Computed values

When the (10-10) face of rhombohedral RbLi2SbBr6 (space group R-3, #148) (7.9 Å thin film) is calculated with r2SCAN, the electron affinity χ is 4.51 eV.
We ran HISS on the (11-20) surface of SnGe4S2Se3 (space group R3m) (3.9 Å film) and found that its electron affinity χ is 3.73 eV.
When the (11-20) surface of Al5PAsSb3 (space group R3m) (4.2 Å film) is calculated with LDA, the electron affinity χ is 3.71 eV.
When a sheet of WSTe (space group Pmma) (2L) is calculated with TASK, the electron affinity χ is 3.41 eV.
When a (11-20) film of CdInPSe (~8 Å thick, indexed on the ordered crystal's axes) is calculated with TASK, the electron affinity χ is 3.30 eV.
We ran rev-vdW-DF2 on a sheet of ordered Hf$_{0.25}$Zr$_{0.75}$S$_2$ (space group R$\bar{3}$m) (3L) and found that its electron affinity χ is 5.64 eV.
We ran HISS on a (100)-oriented surface of BaAgSF (space group P4/nmm) (12.6 Å slab) and found that its electron affinity χ is 2.01 eV.
When a (10$\bar{1}$0)-oriented surface of RbNiBr$_3$ (space group P6$_3$/mmc) (18.8 Å slab) is calculated with r2SCAN+rVV10 (remark: not the ground state), the electron affinity χ is 3.67 eV.
We ran GAM on a (100)-oriented surface of ordered PbS$_{0.2}$Te$_{0.8}$ (space group C2/m) (12.9 Å slab) and found that its electron affinity χ is 3.80 eV.
We ran PBEsol on a (110) film of Mg$_2$Cr$_2$O$_7$ (~15 Å thick, indexed on the ordered crystal's axes) and found that its electron affinity χ is 4.52 eV.
When the (100) surface of Cs2PdI2Cl4 (space group I4/mmm) (12.1 Å film) is calculated with PBEsol, the electron affinity χ is 5.63 eV.
When a (111) slab of cubic Cs2CeCl6 (cesium hexachlorocerate(IV)) (space group Fm-3m, cubic) (18.3 Å thin film) is calculated with HISS, the electron affinity χ is 4.51 eV.
We ran r2SCAN on a (001)-oriented surface of KNaZnO$_2$ (space group C2/c) (8.9 Å slab) and found that its electron affinity χ is 1.64 eV.
We ran PBEsol+D3(BJ) on a (10$\bar{1}$0)-oriented surface of Ca$_3$STe$_2$ (space group P6$_3$/mmc) (7.3 Å slab) (remark: doubtful: the cells may differ in a second way, such as a distortion that only some of them made, so their differences needn't come from the stated change) and found that its electron affinity χ is 3.34 eV.
We ran HISS on a (11$\bar{2}$0)-oriented surface of ZnTiF$_6$ (space group R$\bar{3}$) (13.3 Å slab) and found that its electron affinity χ is 6.09 eV.
When a (010)-oriented surface of Sr$_2$HfPbO$_6$ (space group P2$_1$/c) (5.9 Å slab) is calculated with TASK, the electron affinity χ is 2.13 eV.
When a sheet of Cu2HfSe3 (space group P21/m) (1 layer) is calculated with HLE17, the electron affinity χ is 5.62 eV.
We ran LDA on the (11-20) surface of KICl2 (space group P63/mmc) (12.5 Å film) and found that its electron affinity χ is 3.86 eV.
When the P$_{S}$ defect (site 2 of 5) in a sheet of ZrSn$_4$S$_{10}$ (1/20 substitution) is calculated with r2SCAN (remark: doubtful), the electron affinity χ is 5.98 eV.
When a sheet of Zr3TiS8 (space group R-3m) (3 layers) is calculated with rVV10, the electron affinity χ is 5.83 eV.
We ran HISS on the (11-20) surface of BeZn3Se4 (space group R3m) (5.8 Å film) and found that its electron affinity χ is 3.39 eV.
When a (010)-oriented surface of CaNb$_2$O$_6$ (space group C2/m) (5.7 Å slab) is calculated with HSE06, the electron affinity χ is 2.54 eV.
We ran HISS on a sheet of InGeS$_3$ (space group C2/m) (1 monolayer) and found that its electron affinity χ is 4.32 eV.
We ran r2SCAN on a (11$\bar{2}$0)-oriented surface of MgHfAs$_2$ (space group R3m) (5.7 Å slab) and found that its electron affinity χ is 4.50 eV.